Formula & Space group & lab value & Method & Remark & Result \\
\hline
Be$_2$SnGeP$_4$ & I-4 & - & HSE06 hybrid DFT & - & theoretical smallest direct gap 1.85 eV \\
InGeO$_3$ & P-31m & - & HSEsol & - & theoretical smallest direct gap 3.48 eV; mass per unit volume 5.46 g/cc; formation energy ΔE$_{cp}$ relative to the most competing phases -8 meV atom⁻¹ \\
orthorhombic CrVO$_4$ & Cmcm & - & HSE06 hybrid DFT & - & theoretical smallest direct gap 4.13 eV; mass per unit volume 4.01 g/cc; formation energy ΔE$_{cp}$ relative to the most competing phases 12 meV atom⁻¹ \\
tetragonal double perovskite Sr$_2$GaSbO$_6$ & - & - & HSE06 hybrid DFT & - & theoretical smallest direct gap 3.24 eV \\
PbS & Pnma & PbS (Fm-3m): density 7.5 g/cm³ (300 K); PbS (rocksalt, Fm-3m): smallest direct gap 0.41 eV (300 K) & HSE06+D3 & - & theoretical smallest direct gap 1.70 eV; mass per unit volume 7.97 g/cc; formation energy ΔE$_{cp}$ relative to the most competing phases 13 meV atom⁻¹ \\
zinc-blende CdSe & F-43m & band gap 1.7 eV (zincblende, 300 K) & HSE06 hybrid DFT & - & theoretical smallest direct gap 1.52 eV; theoretical E$_g$^SOC 1.39 eV \\
Ti$_2$VO$_5$ & C2/c & - & HSE06 hybrid DFT & - & theoretical smallest direct gap 1.39 eV; mass per unit volume 4.44 g/cc; formation energy ΔE$_{cp}$ relative to the most competing phases 18 meV atom⁻¹ \\
antiperovskite Ca$_3$SbN & - & - & HSE06 hybrid DFT & - & theoretical smallest direct gap 1.10 eV \\
Ta$_2$Te$_9$ & P-1 & - & HSE06 hybrid DFT & - & theoretical smallest direct gap 0.92 eV \\
Cr$_2$SiO$_4$ & Fddd & - & HSE06 hybrid DFT & - & theoretical smallest direct gap 3.98 eV; mass per unit volume 4.17 g/cc; formation energy ΔE$_{cp}$ relative to the most competing phases 49 meV atom⁻¹ \\
low-temperature argyrodite Cu$_8$GeS$_6$ & - & - & HSE06 hybrid DFT & - & theoretical smallest direct gap 1.81 eV \\
As$_2$Te$_3$ & P2$_1$/c & band gap 1.0 eV & HSE06 hybrid DFT & - & theoretical smallest direct gap 1.29 eV \\
Pm2Se3 & Pnma & - & HSE06 hybrid DFT & 4f levels left out & theoretical smallest direct gap 0.93 eV \\
NaBiSe$_2$ & R-3m & - & HSE06 hybrid DFT & - & theoretical smallest direct gap 1.83 eV; theoretical E$_g$^SOC 1.08 eV \\
Cs$_2$NiO$_2$ & I4/mmm & - & r2SCAN+U & - & theoretical smallest direct gap 2.82 eV \\
Ca2NdNbO6 & Pc & - & HSE06 hybrid DFT & 4f levels left out & theoretical smallest direct gap 5.38 eV \\
Ba3Hf2O7 & I4/mmm & - & PBE0 & - & theoretical smallest direct gap 6.03 eV; theoretical E$_g$^SOC 5.91 eV; mass per unit volume 7.72 g/cc; formation energy ΔE$_{cp}$ relative to the most competing phases -1 meV atom⁻¹ \\
Gd$_3$Y$_5$O$_{12}$ & P1 & - & HSE06 hybrid DFT & - & theoretical smallest direct gap 5.44 eV; theoretical E$_g$^SOC 5.38 eV \\
HgZn$_2$Te$_3$ & Cc & - & HSE06 hybrid DFT & - & theoretical smallest direct gap 1.36 eV \\
MgCrVO$_4$ & Imma & - & r2SCAN+U & - & theoretical smallest direct gap 1.46 eV \\
Zn$_2$SnGeSb$_4$ & I-4 & - & HSEsol & - & theoretical smallest direct gap 0.57 eV; mass per unit volume 5.76 g/cc; formation energy ΔE$_{cp}$ relative to the most competing phases 14 meV atom⁻¹ \\
K2Zn6O7 & P42/mnm & - & HSE06 hybrid DFT & - & theoretical smallest direct gap 2.56 eV \\
MgAl2SiN4 & Pmn21 & - & HSE06 hybrid DFT & - & theoretical smallest direct gap 5.81 eV; mass per unit volume 3.22 g/cc; formation energy ΔE$_{cp}$ relative to the most competing phases 4 meV atom⁻¹ \\
SrAcCrO$_4$ & I4mm & - & HSE06 hybrid DFT & - & theoretical smallest direct gap 4.02 eV \\